With r²SCAN, we obtain for an O atom (neighbours Ga at 1.91 Å (which has 4 O), Zn at 1.94 Å (3 O), Zn at 2.02 Å (3 O), Zn at 2.21 Å (6 O); 3.03 Å from the defect) at an O vacancy (charge 0; the missing O was bonded to 1 In, 1 Ga and 2 Zn; nearest metals Ga at 1.5 Å, In at 1.9 Å, Zn at 2.2 Å, Zn at 2.5 Å and In at 3.5 Å) in a-InGaZnO4 (cooling rate 270 K/ps) (remark: such values missed their lab check; a learned potential made the glass; the sign means little, as η is near 1) a C_Q (e²qQ/h) of ¹⁷O of 2.69 MHz and an EFG asymmetry parameter η of 0.96.